compound & symmetry & case & functional & remark & result \\
\hline
orthorhombic PdNiGeSi & Pmn21, no. 31 & (010)-oriented surface, 11.5 Å thick layer & DFT (r2SCAN) & - & density of states within about 0.2 eV of the Fermi level 0.519 states/eV per atom \\
orthorhombic Hf2TiN3 & Immm, no. 71 & - & DFT (PBEsol) & - & density of states within about 0.2 eV of the Fermi level 0.368 states/eV per atom \\
alpha′-CoFe & - & (110)-oriented surface, 9.9 Å thick layer & DFT (PBE) & - & density of states within about 0.2 eV of the Fermi level 0.644 states/eV per atom; spin polarisation near the Fermi level -56.82 %; largest spin moment on one atom 2.827 μB \\
orthorhombic FeCoB & Fmmm, no. 69 & - & PW91 & - & density of states within about 0.2 eV of the Fermi level 0.812 states/eV per atom; spin polarisation near the Fermi level -18.85 %; largest spin moment on one atom 1.774 μB \\
RuPt & P-6m2 & - & DFT (PBEsol) & - & density of states within about 0.2 eV of the Fermi level 1.342 states/eV per atom; mean Fermi velocity 3.684 10⁵ m/s \\
orthorhombic Nb2W & Fmmm, no. 69 & (001)-oriented surface, 6.9 Å thick layer & DFT (PBE) & - & density of states within about 0.2 eV of the Fermi level 0.976 states/eV per atom \\
orthorhombic TiCoSi & Pnma, no. 62 & (100)-oriented surface, 12.1 Å thick layer & DFT (LDA) & - & density of states within about 0.2 eV of the Fermi level 0.891 states/eV per atom \\
rhombohedral Ti2CN & R-3m, no. 166 & (11-20)-oriented surface, 7.6 Å thick layer & DFT (PBE) & - & density of states within about 0.2 eV of the Fermi level 0.350 states/eV per atom \\
tetragonal SnCuO2 & P4mm, no. 99 & - & PBE+D3(BJ) & - & density of states within about 0.2 eV of the Fermi level 0.435 states/eV per atom; mean Fermi velocity 3.300 10⁵ m/s \\
monoclinic ordered Hf0.5Ti0.5GaAs & C2, no. 5 & (100)-oriented surface, 6.7 Å thick layer & DFT (PBEsol) & - & density of states within about 0.2 eV of the Fermi level 0.683 states/eV per atom \\
monoclinic Ni2Cu3 & C2/m, no. 12 & (001)-oriented surface, 11.8 Å thick layer & DFT (PBEsol) & - & density of states within about 0.2 eV of the Fermi level 1.097 states/eV per atom \\
LiIrGa2 & - & slab model of the (110) surface, t ≈ 8 Å, outermost Li atoms replaced with Ag & r²SCAN+rVV10 & - & density of states within about 0.2 eV of the Fermi level 0.422 states/eV per atom \\
Ta3GeSi5 & - & slab model of the (001) surface, thickness ≈ 13 Å, indexed as {0001} in the underlying hexagonal cell, Ga substituted for the outermost Si & DFT (PBE) & - & density of states within about 0.2 eV of the Fermi level 0.479 states/eV per atom \\
β-nickel monoaluminide & - & (110)-oriented surface, 6.1 Å thick layer & DFT (PBE) & - & density of states within about 0.2 eV of the Fermi level 0.507 states/eV per atom \\
hexagonal LaPd2Zn & P63/mmc, no. 194 & - & DFT (PBEsol) & - & density of states within about 0.2 eV of the Fermi level 0.430 states/eV per atom; shear modulus (Hill average) 32.21 GPa; Young's modulus (Hill average) 86.91 GPa; elastic constant C11 152.0 GPa; elastic constant C12 88.71 GPa; elastic constant C13 67.06 GPa \\
hexagonal TaSi & P63/mmc, no. 194 & (0001)-oriented surface, 19.7 Å thick layer & DFT (r2SCAN) & doubtful & density of states within about 0.2 eV of the Fermi level 0.526 states/eV per atom \\
orthorhombic Hf2Ta3C5 & Immm, no. 71 & (010)-oriented surface, 6.8 Å thick layer & DFT (PBEsol) & - & density of states within about 0.2 eV of the Fermi level 0.207 states/eV per atom \\
hexagonal close-packed cadmium metal & - & (10-11)-oriented surface, 9.5 Å thick layer & DFT (PBE) & doubtful: the cells may differ in a second way, such as a distortion that only some of them made, so their differences needn't come from the stated change & density of states within about 0.2 eV of the Fermi level 0.279 states/eV per atom \\
rhombohedral Hf2CN & R-3m, no. 166 & (10-10)-oriented surface, 3.7 Å thick layer & DFT (LDA) & - & density of states within about 0.2 eV of the Fermi level 0.645 states/eV per atom \\
Sc3Al & - & slab model of the (111) surface, t ≈ 10 Å, outermost Sc atoms replaced with Zr & DFT (PBE) & - & density of states within about 0.2 eV of the Fermi level 1.289 states/eV per atom \\
tetragonal AuInSn2 & P4/mmm, no. 123 & - & DFT (PBEsol) & - & density of states within about 0.2 eV of the Fermi level 0.385 states/eV per atom; shear modulus (Hill average) 10.52 GPa; Young's modulus (Hill average) 29.84 GPa; elastic constant C11 70.94 GPa; elastic constant C12 56.75 GPa; elastic constant C13 54.28 GPa \\
PdNi & - & (100) film, about 13 Å thick ({111} on the underlying cubic axes) & DFT (PBEsol) & - & density of states within about 0.2 eV of the Fermi level 1.620 states/eV per atom; spin polarisation near the Fermi level -77.78 %; largest spin moment on one atom 0.853 μB \\
tetragonal CuO (copper(II) oxide) & P42/mmc, no. 131 & (101)-oriented surface, 7.5 Å thick layer & DFT (PBEsol) & - & density of states within about 0.2 eV of the Fermi level 0.696 states/eV per atom \\
MnBi (manganese bismuthide) & - & slab model of the (10-10) surface, t ≈ 11 Å, outermost Bi atoms replaced with P & DFT (PBEsol) & - & density of states within about 0.2 eV of the Fermi level 0.508 states/eV per atom; spin polarisation near the Fermi level -6.22 %; largest spin moment on one atom 3.552 μB \\